Computed values

With LAK on r²SCAN geometries, we obtain for an O atom (bonded to 2 In and 2 Zn; 3.67 Å from the defect) (the higher in coupling of 2 such) at interstitial H (charge +1; as a hydroxyl; nearest metals Zn at 2.5 Å, Zn at 2.5 Å, In at 2.8 Å, In at 2.8 Å and Ga at 2.9 Å) in amorphous InGaZnO4 of low density (5.24 g/cm³) (remark: such values missed their lab check; a learned potential made the glass; includes a lasting rearrangement of the glass) a nuclear quadrupole coupling constant C_Q of ¹⁷O of 2.66 MHz.